r²SCAN run on Tl2Pd2O5 (space group P42/mmc), (310) surface finished: specific surface energy = 0.87 J/m^2